First-principles data

Task: estimate the r²SCAN result for Hf on Al's site next to O on N's site in wurtzite AlN [P63mc] (charge 0) (remark: such values missed their lab check).
Answer: N 1s initial-state CLS (binding-energy scale, perfect-crystal reference) of one atom at a distance of 2.5 Å from the defect centre -0.14 eV, N 1s core-electron binding energy shift ΔCEBE referenced to defect-free bulk (initial-state model, mean of 2 atoms at a distance of 2.9 Å from the defect centre) 0.28 eV, N 1s BE(defective) − BE(pristine), initial state only, 2-atom mean for the lower-valued of 2 kinds of site at 3.1 Å from the defect centre -0.45 eV, N 1s BE(defective) − BE(pristine), initial state only, 2-atom mean for the higher-valued of 2 kinds of site at 3.1 Å from the defect centre 0.31 eV, N 1s initial-state CLS (binding-energy scale, perfect-crystal reference) of one atom at a distance of 3.3 Å from the defect centre 0.00 eV and N 1s core-electron binding energy shift ΔCEBE referenced to defect-free bulk (initial-state model, mean of 2 atoms at a distance of 3.5 Å from the defect centre) 0.13 eV